* europium(II) sulfate (space group I4₁/a): r²SCAN+rVV10 density 5.50 g/cm³, energy above competing phases 26 meV/atom, cohesive energy 5.20 eV/atom [measured: EuSO4 (BaSO4 type, Pnma): density 5.409 g/cm³ (X-ray diffraction)]
* AcRhO₃ (space group Pnma): r²SCAN density 9.56 g/cm³, energy above competing phases -83 meV/atom, cohesive energy 5.85 eV/atom
* LiH2PO4 (space group Fdd2): r²SCAN density 2.37 g/cm³, energy above competing phases 67 meV/atom, cohesive energy 4.51 eV/atom [measured: LiH2PO4 (Pna21): density 2.03 g/cm³]
* Na₃AlZrBr₁₀ (space group R3m): r²SCAN density 3.10 g/cm³, energy above competing phases 26 meV/atom, cohesive energy 3.32 eV/atom
* K₂CuP (space group Cmcm): r²SCAN density 2.76 g/cm³, energy above competing phases -28 meV/atom, cohesive energy 2.68 eV/atom
* PtBr2 (space group Immm): r²SCAN+rVV10 density 7.30 g/cm³, cohesive energy 3.25 eV/atom [measured: PtBr2 (phase not stated): density 6.65 g/cm³ (298 K), cohesive energy 2.96 eV per atom (heats of formation)]
* LiCrS₂ (space group I4₁/amd): PBE density 3.23 g/cm³, energy above competing phases 132 meV/atom, cohesive energy 3.85 eV/atom [measured: LiCrS2 (ordered NiAs type, P-3m1): density 3.26 g/cm³ (X-ray density, X-ray diffraction)]
* Ba₂AuAs (space group Cmcm): r²SCAN density 6.70 g/cm³, energy above competing phases 166 meV/atom, cohesive energy 3.59 eV/atom, states at Fermi level 0.09 per eV per atom